Simulation summary

crystal  space group  theory  result
Ca3CuIn3Si2  P-62m  r2SCAN  Cu quadrupolar coupling magnitude 5.67 MHz; highest NQR transition frequency for Cu 2.83 MHz; electric field gradient Vzz at In -7.44 ×10²¹ V/m²; (Vxx − Vyy)/Vzz at the In site 0.00; In quadrupolar coupling magnitude 139 MHz; highest NQR transition frequency for In 23.1 MHz
HfTa2Nb  Immm  r2SCAN  Ta quadrupolar coupling magnitude 745 MHz; highest NQR transition frequency for Ta 156 MHz; electric field gradient Vzz at Nb 2.59 ×10²¹ V/m²; (Vxx − Vyy)/Vzz at the Nb site 0.57; Nb quadrupolar coupling magnitude 20.1 MHz; highest NQR transition frequency for Nb 3.25 MHz
orthorhombic Ir3 Ti4 Zn1  Fmmm, #69  r2SCAN  Zn quadrupolar coupling magnitude 6.37 MHz; highest NQR transition frequency for Zn 1.78 MHz
MnGeO3  Pmma  r2SCAN+U  Ge quadrupolar coupling magnitude 18.3 MHz; highest NQR transition frequency for Ge 2.98 MHz
orthorhombic Cu1 Se5 Sr2 Ti1  Cmc21, #36  r2SCAN  Ti quadrupolar coupling magnitude 21.6 MHz; highest NQR transition frequency for Ti 4.61 MHz
tetragonal Mn2 Na2 O3  P43212, #96  r2SCAN+U  Mn quadrupolar coupling magnitude 49.5 MHz; highest NQR transition frequency for Mn 13.6 MHz
tetragonal B2 La1 Ni1 Ru1  I-4m2, #119  r2SCAN  Ni quadrupolar coupling magnitude 8.98 MHz; highest NQR transition frequency for Ni 4.49 MHz; electric field gradient Vzz at Ru 8.44 ×10²¹ V/m²; (Vxx − Vyy)/Vzz at the Ru site 0.00; Ru quadrupolar coupling magnitude 93.9 MHz; highest NQR transition frequency for Ru 28.2 MHz
tetragonal ordered SrMg0.5Zn1.5Sn2  P-4m2, #115  r2SCAN  Mg quadrupolar coupling magnitude 4.15 MHz; highest NQR transition frequency for Mg 1.24 MHz
orthorhombic B1 Co1  Cmcm, #63  r2SCAN  B quadrupolar coupling magnitude 0.172 MHz; highest NQR transition frequency for B 0.099 MHz
tetragonal As4 Ca1 Cu8  I4/m, #87  r2SCAN  As quadrupolar coupling magnitude 29.1 MHz; highest NQR transition frequency for As 14.6 MHz
SrNi2P2  I4/mmm  r2SCAN  Ni quadrupolar coupling magnitude 5.73 MHz; highest NQR transition frequency for Ni 2.87 MHz; electric field gradient Vzz at P 1.82 ×10²¹ V/m²; (Vxx − Vyy)/Vzz at the P site 0.00
monoclinic Hf2 N4 Nb1 Sc1  P2/m, #10  r2SCAN  Nb quadrupolar coupling magnitude 11.5 MHz; highest NQR transition frequency for Nb 1.81 MHz
hexagonal Ga3 Rh1 Ru2 Zr3  P-62m, #189  r2SCAN  Ga quadrupolar coupling magnitude 15.8 MHz; highest NQR transition frequency for Ga 7.90 MHz
monoclinic O6 Si2 Sr1 V1  C2/c, #15  r2SCAN+U  V quadrupolar coupling magnitude 0.961 MHz; highest NQR transition frequency for V 0.205 MHz; electric field gradient Vzz at Si -4.79 ×10²¹ V/m²; (Vxx − Vyy)/Vzz at the Si site 0.48
triclinic C10H7Cl2NO  P-1, #2  r2SCAN+rVV10  N quadrupolar coupling magnitude 4.46 MHz; highest NQR transition frequency for N 3.44 MHz
rhombohedral Ge3 S1 Sc8 Se4  R-3m, #166  r2SCAN  S quadrupolar coupling magnitude 1.01 MHz; highest NQR transition frequency for S 0.505 MHz